Computed values

## MgZn₂SeTe₂ [Imm2], +4.5% shear strain between [100] and [010]
PBEsol+D3(BJ) results
calculated band gap: 1.42 eV

## In4AlGaN6 [Pm]
HISS results
calculated band gap: 2.08 eV

## InGaB₂As₃Sb [Cm]
HSEsol results
remark: doubtful
calculated band gap: 0.25 eV

## CaSc₂ZrO₆ [R3]
mTASK results
calculated band gap: 5.97 eV

## HfTiVN₃ [P3m1], +0.8% biaxial strain in the (0001) plane
r2SCAN results
calculated band gap: 0.00 eV

## Mg3Pt3Ge [R-3m]
HSE06 results
calculated band gap: 0.00 eV

## Sr₂BaGa [P4mm]
r2SCAN results
calculated band gap: 0.00 eV

## InGa2P3 [I-4m2], +2.4% biaxial strain in the (001) plane, other dimensions held
PBEsol+D3 results
calculated band gap: 0.93 eV